Calculated properties

Task: estimate the DFT-r2SCAN result for In2PSb (No. 115).
Answer: lowest zone-center optical phonon frequency (negative if imaginary) 52.16 cm^-1

Task: estimate the DFT-HSE06 result for a nanosheet of CdAs2SnS6 (lattice fixed to that of CdP2SnS6).
Answer: electron affinity 4.15 eV

Q: What does PBE+D3(BJ) give for wurtzite-derived MgGeN2 (under biaxial strain of -2% in the (001) plane)?
A: The mean atomic volume is 11.7 Å^3/atom.

Task: estimate the DFT (LDA) result for WTeO3Se3 (Cmm2) (at 4 GPa).
Answer: maximum first-shell bond length around tungsten 1.837 Å and dilatation ΔV/V -15.95 %